NiFeHfO₅ in Pc
functional: r2SCAN+U
magnetization M: 0.12 μ_B/atom

Ca2Pd2O5 in Pmc21
functional: r2SCAN
magnetization M: 0.00 μ_B/atom

Ta₄Si₃ in I4̄3d
functional: r2SCAN
magnetization M: 0.00 μ_B/atom

Sc₂AlN₃ in P3̄m1
functional: r2SCAN
magnetization M: 0.00 μ_B/atom

Sr₅Ni₂Pd₁₁ in P6̄m2
functional: r2SCAN
remark: the magnetic order is undecided
magnetization M: 0.12 μ_B/atom

Sr₂NbO₄ in I4/mmm
functional: r2SCAN
magnetization M: 0.00 μ_B/atom

Co₂GeTe₅ in Pnnm
functional: r2SCAN+rVV10
magnetization M: 0.26 μ_B/atom

Fe₃Ti₂O₈ in Cmc2₁
functional: r2SCAN+U
remark: the magnetic order is undecided
magnetization M: 0.00 μ_B/atom

Mg₃Al₃N₅ in P1
functional: HSE06
magnetization M: 0.00 μ_B/atom

CuNiGeO₄ in Imma
functional: r2SCAN+U
magnetization M: 0.00 μ_B/atom

CaCoGe in P4/nmm
functional: r2SCAN
magnetization M: 0.00 μ_B/atom

ZrSn2Se6 in P-31m
functional: r2SCAN+rVV10
magnetization M: 0.00 μ_B/atom

TiVSn in P63/mcm
functional: r2SCAN
magnetization M: 0.00 μ_B/atom

Cu₂TaO₃ in P2/c
functional: r2SCAN
remark: the magnetic order is undecided
magnetization M: 0.04 μ_B/atom

In₂Se₃ in Cc
functional: r2SCAN+rVV10
magnetization M: 0.00 μ_B/atom

Cu₂Mo₂O₅ in Pmma
functional: r2SCAN
magnetization M: 0.00 μ_B/atom